tetragonal STO (space group No. 140), Ag incorporated on the Ti sublattice, -2 charge state, S = 1/2, near-Ci symmetry
functional: hybrid DFT (HSE06)
remark: some of the distortion may be the host's own
N↑ − N↓ summed over all Ag atoms: 0.56 electrons
N↑ − N↓ summed over all O atoms: 0.39 electrons
N↑ − N↓ summed over all Sr atoms: -0.01 electrons
N↑ − N↓ summed over all Ti atoms: 0.06 electrons